DFT results

At the MACE-MPA-0 (machine-learned potential) level, W<sub>4</sub>Ru<sub>2</sub>CoCu (Amm2, #38) (-1% axial strain in the [001] direction) shows an energy relative to the unstrained cell of 1.173 meV/atom and a uniaxial stress, positive in tension of -2.655 GPa. According to PBEsol, AlAg<sub>2</sub>Cu<sub>5</sub> (C2/m, #12) has a density of states within about 0.2 eV of the Fermi level of 0.307 states/eV per atom. According to r²SCAN, Sc3InAlN5 (R3m) (+1.5% biaxial strain in the (10-10) plane, other dimensions held) (remark: doubtful) has a mean electron mass of 0.50 electron masses. According to r²SCAN+D3(BJ)-ATM, C18H18Br2N2O2 (P-1) (remark: doubtful) has a mean electron mass of 2.54 electron masses.